CuNiAsO4 (Cmcm) by r2SCAN+U -> D_calc 5.72 g/cc, energy above the convex hull of competing phases 66 meV atom⁻¹
Be8Hg2Po7Te3 (P1) by DFT (r2SCAN) -> D_calc 7.24 g/cc, crystal binding energy relative to isolated atoms 2.85 eV atom⁻¹
Na2FeAlO4 (I-4) by r2SCAN+U -> D_calc 3.12 g/cc, energy above the convex hull of competing phases 41 meV atom⁻¹
TiBeGa (P63/mmc) by DFT (r2SCAN) -> D_calc 5.31 g/cc, energy above the convex hull of competing phases 6 meV atom⁻¹, crystal binding energy relative to isolated atoms 4.19 eV atom⁻¹, density of states at the Fermi level 0.37 per eV per atom
AgTcO3 (F-43m) by DFT (r2SCAN) -> D_calc 6.42 g/cc, crystal binding energy relative to isolated atoms 4.63 eV atom⁻¹, density of states at the Fermi level 0.212 per eV per atom
shcherbinaite (V2O5) by r2SCAN+U -> D_calc 3.38 g/cc, energy above the convex hull of competing phases 8 meV atom⁻¹ [experiment: density 3.35 g/cm³ (orthorhombic, theoretical density)]
TaNbC2 (P-6m2) by DFT (r2SCAN) -> D_calc 11.09 g/cc, crystal binding energy relative to isolated atoms 7.96 eV atom⁻¹, density of states at the Fermi level 0.333 per eV per atom
tetragonal spinel Zn2TiO4 by DFT (r2SCAN) -> D_calc 5.34 g/cc, energy above the convex hull of competing phases 13 meV atom⁻¹, crystal binding energy relative to isolated atoms 5.07 eV atom⁻¹ [experiment: Zn2TiO4 (spinel, Fd-3m): density 5.12 g/cm³]
MoFeAs2 (P21/m) by DFT (r2SCAN) -> D_calc 8.04 g/cc, energy above the convex hull of competing phases 17 meV atom⁻¹, crystal binding energy relative to isolated atoms 4.21 eV atom⁻¹, density of states at the Fermi level 0.43 per eV per atom
CsSe4S5 (P-1) by r2SCAN+rVV10 -> D_calc 3.50 g/cc, energy above the convex hull of competing phases 46 meV atom⁻¹, crystal binding energy relative to isolated atoms 2.93 eV atom⁻¹
K5GdO4 (Pmmn) by r2SCAN+rVV10 -> D_calc 3.15 g/cc, energy above the convex hull of competing phases 37 meV atom⁻¹, crystal binding energy relative to isolated atoms 3.91 eV atom⁻¹
HfZr3O8 (P-1) by DFT (r2SCAN) -> D_calc 6.84 g/cc, energy above the convex hull of competing phases 0 meV atom⁻¹, crystal binding energy relative to isolated atoms 7.60 eV atom⁻¹